Calculated properties

Within PBEsol ΔSCF on r2SCAN+rVV10 geometries, a C atom (in C3H9Pt; bonded to 3 H and Pt; C-Pt 2.20 Å) of reacted Pt(MeCp)Me3 (split into C3H9Pt (on Al) and C6H7 (on Al)) on bare Al(111) (coverage 0.91 per nm²) (remark: its lab check passed, but had no case like this; other products may be lower) is found to have a C 1s binding energy (referenced to the Fermi level, calibrated to one measured line) of 283.95 eV.

3C-SiC (F-43m) with V on 6.25% of the Si sites (3.0×10²¹ cm⁻³) (periodic array of neutral dopants, at the undoped r2SCAN lattice, site symmetry -42m, no spin-orbit coupling) was studied in LAK on r2SCAN geometries (remark: not checked against measurements; another form is close in energy, and other methods may prefer it), where its shift ΔE of the lowest CBM-derived majority-spin level upon doping equals -0.071 eV, its fraction of the majority-spin conduction-band-edge spectral weight in the lowest of its split levels equals 81 %, its doping-induced shift of the second-lowest sublevel of the split conduction band edge (majority spin) equals 1.839 eV and its second-lowest split CB-edge level spectral weight, majority spin equals 8 %.

Within r2SCAN, a Ga atom (bonded to 6 O; 2.78 Å from the defect) at interstitial H (charge -1; as a hydroxyl; nearest metals Ga at 2.4 Å, In at 2.5 Å, In at 2.6 Å, Ga at 2.6 Å and Ga at 2.8 Å) in a-InGaO (In:Ga = 1:1) (remark: not checked against measurements; a learned potential made the glass; it may ionize in a larger cell; metals trap two of the electrons, and in HSE06 such forms are almost never as stable as charge +1; includes a lasting rearrangement of the glass; without the cell's charged background, about 0.2 eV higher per unit of positive charge; with the core hole its sign may differ) is found to have a Ga 1s BE shift (initial state only) vs. mean Ga BE of the defect-free film of -0.33 eV and an initial-state gallium 1s core-electron binding energy minus that of the same atom without the defect of 0.13 eV.

La migration by the vacancy mechanism in cubic Sc2O3 in Ia-3 (path: the lowest for long-range travel, on Sc's site, paired with a vacancy of Sc, charge -3) was studied in HSE06 (remark: not checked against measurements), where its barrier height for migration equals 2.90 eV.

Within HSE06//r2SCAN+rVV10, the removal of one surface atom as AlF3(g) on initially bare α-Al2O3(1-102), after adsorbing 12.3 HF per nm² (1.22 nm² cell) (remark: not checked against measurements; a rebuilt layer, which a real surface needn't reach; an upper bound) is found to have a lowest removal energy found among the sites, with any ligands supplied by the surface of 2.16 eV.

Within r2SCAN, the Sc_Al–V_N complex in wurtzite AlN (q = +3) (remark: such values missed their lab check) is found to have an initial-state ΔE_B(N 1s) w.r.t. perfect crystal (avg. of 2 atoms at r = 2.5 Å from defect center, lower-valued of 2 site types at this r) of 1.25 eV, an initial-state N 1s core-level binding energy shift relative to the pristine crystal for an atom 2.5 Å from the defect center (higher value of 2 inequivalent site types at that distance) of 1.31 eV, an initial-state N 1s core-level binding energy shift relative to the pristine crystal for an atom 2.8 Å from the defect center of 1.91 eV, an initial-state N 1s BE shift vs. the perfect crystal (avg. of 2 atoms, 3.2 Å from defect center) of 1.85 eV, an initial-state N 1s BE shift vs. the perfect crystal (avg. of 2 atoms, 3.3 Å from defect center) of 1.89 eV and an initial-state N 1s BE shift vs. the perfect crystal (avg. of 2 atoms, 3.6 Å from defect center) of 1.46 eV.

Within r2SCAN on HSE06 geometries, the F_O–Si_Hf complex in monoclinic HfO2 (0 charge state, spin-1/2, at the O site with 3 Hf neighbors at an average distance of 2.08 Å, near-C1 symmetry) is found to have a total spin population on the F atoms of 0.05 electrons, a total spin population on the Hf atoms of 0.05 electrons, a total spin population on the O atoms of 0.31 electrons and a total spin population on the Si atoms of 0.60 electrons.

Within r2SCAN molecular dynamics, the recoil ejection of Co from the surface of adsorbate-free Co(0001) (7.9 eV recoil of the topmost Co atom (9 Co-Co bonds to the surface) at 25° to the outward normal, random open azimuth, 0.63 nm² supercell, 0 K, one trajectory) is found to have a restoring force on the cobalt atom at t = 11.99 fs of 1.00 eV/Å, a restoring force on the cobalt atom at t = 23.29 fs of 1.19 eV/Å, a restoring force on the cobalt atom at t = 35.24 fs of 1.65 eV/Å, a restoring force on the cobalt atom at t = 48.07 fs of 2.01 eV/Å, a restoring force on the cobalt atom at t = 64.56 fs of 1.99 eV/Å and a restoring force on the cobalt atom at t = 80.36 fs of 1.76 eV/Å.

Within r2SCAN, cubic Ru in #225 (under negative hydrostatic pressure) (remark: run without spin, though a magnetic state lies lower at the highest stress; past the first instability in r2SCAN) is found to have a relative volume change at 4% mean linear strain of 12.5 %, a relative volume change at 6% mean linear strain of 19.1 %, a relative volume change at 8% mean linear strain of 26.0 %, a relative volume change at 10% mean linear strain of 33.1 %, a relative volume change at 12% mean linear strain of 40.5 % and a relative volume change at 14% mean linear strain of 48.2 %.

Within r2SCAN, V at the coincidence interface of Mo(110) with Ti-terminated TiN(111) (substituting on the most compressed Mo site, one solute atom per 0.98 nm², matched at 14:13 surface cells, rotated by 0.8°, TiN strained by 0.2% and -2.7%) (remark: not checked against measurements; an idealized interface, with no sites tried inside the TiN) is found to have an E_seg vs. substitutional solute in bulk Mo (E_seg < 0: segregation favored) of 0.07 eV.

Within r2SCAN, cubic SiC in #216 (isotropic in-plane tensile strain, (100) orientation, out-of-plane lattice spacing optimized) is found to have a relative volume change at 12% biaxial strain of 14.7 %, a relative volume change at 14% biaxial strain of 17.0 %, a relative volume change at 16% biaxial strain of 19.3 %, a relative volume change at 18% biaxial strain of 21.7 %, a relative volume change at 20% biaxial strain of 23.5 % and a relative volume change at 22% biaxial strain of 24.7 %.

The band of the symmetric C-H stretch of CH3 bonded to C (one mode per cell) at the reacting site after the step EtSH → SEt* + H* (EtSH dissociates at a bond to H) on bare tungsten (110) substrate (1.1 nm² per periodic cell) was studied in rev-vdW-DF2 (remark: not checked against measurements; the product may have lower forms), where its IR intensity per cell from the dynamic dipole normal to the surface equals 4.3 km/mol.

Within TASK, an O vacancy with added 2 H near the interface of orthorhombic HfO2(100) on amorphous SiO2 (0.7 Å into the orthorhombic HfO2 from interface 1) (remark: one site in one model; shallow levels aren't counted; the passivant doesn't stay bonded at the defect; a charge that is stable in HSE06 wasn't tried in r2SCAN; its depth differs with its charge) is found to have a lowest-energy charge state with the Fermi level at the valence-band maximum of orthorhombic HfO2 of 4 e and a most stable charge state for E_F at the conduction band minimum of orthorhombic HfO2 of -1 e.

Within r2SCAN on HSE06 geometries, the Si_Ga–V_Ga complex in 3C-GaP (charge +1, spin 3/2, about Cs symmetry, nucleus: P with 4 Ga at 2.36 to 2.37 Å, 3.79 Å from the atom with the most spin) (remark: the ground state is unsure; the isotropic part lacks core polarization) is found to have an isotropic component of the phosphorus-31 hyperfine tensor of 15.7 MHz and a b(³¹P) (A∥ = a + 2b) of 6.63 MHz.

Within r2SCAN-D4//ωB97X-D3(BJ), the gas-phase dissociative ionization e⁻ + CrO2(OH)(OtBu) → CrO2(OtBu) + OH⁺ + 2 e⁻ (remark: not checked against measurements; the double hybrid and the other functionals disagree) is found to have an E_th (thermochemical, 0 K) of 16.79 eV.

Within rev-vdW-DF2, SiH2Cl2/Ni(100), clean surface (coverage 1.04 × 10¹⁴ cm⁻², molecular state) (remark: the same calculation in r2SCAN+rVV10 missed its lab check; at best metastable, as a reacted form is lower in r2SCAN+rVV10) is found to have an energy of adsorption, negative when adsorption is favorable of -0.52 eV.